DFT results

Calculations on S_O–S_O in m-hafnium dioxide (charge -1, spin 1/2, on the O site with 3 Hf at a mean 2.08 Å and the O site with 3 Hf at a mean 2.08 Å, about C1 symmetry, nucleus: Hf with 7 O at 2.04 to 2.20 Å, 4.02 Å from the atom with the most spin) with DFT-HSE06 yield a ∫(ρ↑ − ρ↓) dV over the atom's Voronoi cell of 0.016 electrons, a s-orbital spin population in the atom's PAW sphere of 0.001 electrons and a d-orbital spin population in the atom's PAW sphere of 0.015 electrons.
Calculations on C_Si–Ga_Si in 4H-silicon carbide (P6_3mc, no. 186) (4H polytype, charge 0, spin 1/2, on the hexagonal site of Si and the quasi-cubic site of Si, about Cs symmetry, nucleus: C with 1 C at 1.68 Å and 3 Si at 1.93 Å, 2.59 Å from the atom with the most spin) with r2SCAN on HSE06 geometries yield a ∫(ρ↑ − ρ↓) dV over the atom's Voronoi cell of 0.047 electrons.
Calculations on In_Si–Se_Si in c-silicon (charge 0, spin 1/2, about C3v symmetry, nucleus: In with 3 Si at 2.51 Å and 1 Se at 2.74 Å, part of the defect, 4.12 Å from the atom with the most spin) with DD-PBE0 on HSE06 geometries (remark: probably depends on the cell's size) yield a ∫(ρ↑ − ρ↓) dV over the atom's Voronoi cell of 0.018 electrons.
Calculations on F_O–Nb_Zr in m-zirconium oxide (charge 0, spin 1, on the O site with 3 Zr at a mean 2.09 Å, about C1 symmetry, nucleus: Nb with 6 O at 2.09 to 2.28 Å and 1 F at 2.22 Å, part of the defect and with the most spin) with DFT-HSE06 yield a ∫(ρ↑ − ρ↓) dV over the atom's Voronoi cell of 1.501 electrons, a s-orbital spin population in the atom's PAW sphere of 0.009 electrons, a p-projected spin magnetization within the atom's PAW sphere of 0.013 electrons and a d-orbital spin population in the atom's PAW sphere of 1.438 electrons.
Calculations on Ga_Hf–Va_O in ordered Hf0.5Zr0.5O2 (Pc, no. 7) (polar orthorhombic phase, Hf and Zr in alternate (001) planes, charge -2, spin 1/2, on the O site with 2 Hf and 1 Zr at a mean 2.11 Å, about C1 symmetry, nucleus: Hf with 6 O at 2.03 to 2.33 Å, 3.3 Å from the atom with the most spin) with DD-PBE0 on HSE06 geometries yield a ∫(ρ↑ − ρ↓) dV over the atom's Voronoi cell of 0.101 electrons.
Calculations on C_O–F_O in α-aluminium oxide (charge 0, spin 1/2, about C1 symmetry, nucleus: F with 2 Al at 1.84 to 1.90 Å, part of the defect, 2.71 Å from the atom with the most spin) with r2SCAN on HSE06 geometries yield a ∫(ρ↑ − ρ↓) dV over the atom's Voronoi cell of 0.001 electrons.
With DFT-HSE06, we obtain for O_P–Si_Ga in zinc-blende gallium(III) phosphide (F-43m, no. 216) (charge -1, spin 1/2, about C1 symmetry, nucleus: Ga with 4 P at 2.37 to 2.39 Å, 4.25 Å from the atom with the most spin) (remark: this charge is never the stable one) a ∫(ρ↑ − ρ↓) dV over the atom's Voronoi cell of 0.031 electrons, a s-orbital spin population in the atom's PAW sphere of 0.012 electrons, a p-projected spin magnetization within the atom's PAW sphere of 0.010 electrons and a d-orbital spin population in the atom's PAW sphere of 0.003 electrons.